{"compound": "MgCdNi₄O₈", "space_group": "F-43m", "method": "DFT (LDA)", "formation energy per atom [eV atom⁻¹]": -1.35}
{"compound": "BeSeO₄", "space_group": "I-4", "method": "DFT (LDA)", "remark": "doubtful", "direction-averaged hole mass mh (harmonic mean) [m0]": 2.426}
{"compound": "Cs₂RbYF₆", "space_group": "Fm-3m", "method": "DFT-PBEsol", "computed minimum direct energy gap [eV]": 6.547}
{"compound": "GaB₄N₅", "space_group": "R3m", "method": "PET-MAD-S 1.6 (machine-learned potential)", "lowest optical phonon frequency at Γ (imaginary shown as negative) [cm-1]": 147.8}
{"compound": "ScPt3", "space_group": "Pm-3m", "system": "on the lattice of YPt3", "method": "DFT-PBE", "density of states within about 0.2 eV of the Fermi energy [states/eV per atom]": 0.786, "mean Fermi velocity ⟨vF⟩ [10⁵ m/s]": 3.482}
{"compound": "Bi₂O₂Se", "space_group": "I4/mmm", "method": "DFT-PBE", "remark": "without LO-TO splitting", "highest optical phonon frequency at Γ [cm-1]": 417}
{"compound": "TiTaWMo", "space_group": "Cmm2", "system": "(010) biaxial strain, ε∥ = +1.6%, ε⊥ = 0", "method": "PET-OMAD-S (machine-learned potential)", "total energy per atom referenced to zero strain [meV atom⁻¹]": 10.65, "average of the two in-plane principal stresses (tension taken as positive) [GPa]": 6.464}
{"compound": "YScSi₂O₇", "space_group": "C2", "system": "uniaxial strain ε = +2% along [100]", "method": "DFT-PBEsol", "lowest optical phonon frequency at Γ (imaginary shown as negative) [cm-1]": 117.8, "orientationally averaged electronic relative permittivity εr,∞": 3.471, "mean long-wavelength refractive index": 1.863}
{"compound": "TiGe₃O₆", "space_group": "P4/mmm", "method": "SevenNet-l3i5 (machine-learned potential)", "formation energy per atom [eV atom⁻¹]": -1.51}
{"compound": "Al₂TaNbO₈", "space_group": "Imm2", "method": "hybrid DFT (HSE06)", "computed band gap [eV]": 3.83}
{"compound": "CoCl₂", "space_group": "P-3m1", "system": "fixed CoBr₂ cell", "method": "rVV10", "magnetic moment [μ_B/atom]": 1.00}
{"compound": "thortveitite-type Cd2As2O7", "space_group": "C2/m", "system": "-0.75% biaxial strain in the (001) plane", "method": "DFT (LDA)", "electron effective mass [m0]": 0.28}
{"compound": "ScBiFe₂O₆", "space_group": "R3", "system": "(0001)-layered antiferromagnetic order", "method": "DFT-PBEsol", "maximum site-projected spin moment [μB]": 3.698}
{"compound": "GeSc₂Te₄", "system": "2D slab, ε_biax = -2.4% in plane", "method": "rev-vdW-DF2", "average nearest-neighbor distance [Å]": 2.820, "distance between the outermost atomic planes [Å]": 11.26, "shortest Te nearest-neighbour distance [Å]": 2.753, "maximum first-shell Te–neighbour separation r_max [Å]": 3.001}
{"compound": "Pb4SnS5", "space_group": "I4/mmm", "system": "at 8 GPa", "method": "DFT-PBE", "volume [Å^3/atom]": 23.7}
{"compound": "HfZr₂TaSe₈", "space_group": "C2/m", "system": "+2.4% [001]/[010] shear strain", "method": "TPSS", "remark": "doubtful", "density of states within about 0.4 eV of the Fermi energy [states/eV per atom]": 0.271}
{"compound": "ordered Sn₀.₅Ge₀.₅", "space_group": "P-3m1", "method": "DFT-PBEsol", "volume [Å^3/atom]": 28.6}
{"compound": "AsNbO₄", "space_group": "Pmn2₁", "system": "uniaxial strain ε = +2.4% along [001]", "method": "PBE+D3(BJ)", "volume [Å^3/atom]": 15.2}
{"compound": "InAlPSb", "space_group": "P3m1", "method": "DFT (r2SCAN)", "formation energy per atom [eV atom⁻¹]": -0.35}
{"compound": "WTa₆", "space_group": "Fmmm", "method": "EAM (force field)", "remark": "without LO-TO splitting", "highest optical phonon frequency at Γ [cm-1]": 185}
{"compound": "CuP₂", "space_group": "P2₁/c", "system": "uniaxial strain ε = +0.8% along [010]", "method": "DFT (LDA)", "remark": "doubtful", "direction-averaged hole mass mh (harmonic mean) [m0]": 0.444}
{"compound": "KAu3O2", "space_group": "P-3m1", "system": "on the lattice of RbAu3O2", "method": "MACE-MPA-0 (machine-learned potential)", "lowest optical phonon frequency at Γ (imaginary shown as negative) [cm-1]": 36.55}
{"compound": "TiVMo2N4", "space_group": "P-6m2", "system": "+2.25% shear strain between [11-20] and [0001]", "method": "PET-MAD-S 1.6 (machine-learned potential)", "total energy per atom referenced to zero strain [meV atom⁻¹]": 2.706, "shear stress [GPa]": 4.036}
{"compound": "SrNiSnH", "space_group": "P4/nmm", "method": "DFT (LDA)", "density of states within about 0.2 eV of the Fermi energy [states/eV per atom]": 0.352}
{"compound": "Co₁₁ZnO₁₆", "space_group": "P-4m2", "method": "DFT (r2SCAN)", "magnetic moment [μ_B/atom]": 0.11}
{"compound": "Zr₂Sn₂SSe₇", "system": "2D slab", "method": "DFT (r2SCAN)", "workfunction [eV]": 6.01}
{"compound": "ordered GaTe₀.₅Se₀.₅", "space_group": "R3m", "system": "uniaxial strain ε = +2.25% along [1-100]", "method": "revPBE+D3", "total energy per atom referenced to zero strain [meV atom⁻¹]": 2.640, "uniaxial tensile stress (negative in compression) [GPa]": 1.458}
{"compound": "Nb₆PtAu", "space_group": "Pm-3", "system": "(001) plane strained biaxially by -2.4%", "method": "DFT-PBEsol", "computed band gap [eV]": 0.00}
{"compound": "Pb4C3Ge", "space_group": "Amm2", "method": "PBE+D3(BJ)", "formation energy per atom [eV atom⁻¹]": 1.30}
{"compound": "WMoS2Se2", "space_group": "P-6m2", "system": "+2.4% biaxial strain in the (0001) plane", "method": "GFN1-xTB (tight binding)", "remark": "doubtful: it relaxed to a cell whose proportions differ from the given one's by over 8%", "volume [Å^3/atom]": 18.9}
{"compound": "HgV₂S₄", "space_group": "Fd-3m", "method": "MACE-MPA-0 (machine-learned potential)", "remark": "without LO-TO splitting", "highest optical phonon frequency at Γ [cm-1]": 335}
{"compound": "Al3PAs2", "space_group": "I-4m2", "system": "on the lattice of Ga3PAs2", "method": "DFT (LDA)", "single-crystal elastic constant C13 [GPa]": 61.36, "single-crystal elastic constant C33 [GPa]": 121.3, "single-crystal elastic constant C44 [GPa]": 58.28, "Poisson's ratio from the Hill-averaged bulk and shear moduli": 0.267, "polycrystalline longitudinal sound velocity [km/s]": 6.463, "transverse sound velocity vt of the polycrystalline aggregate [km/s]": 3.642}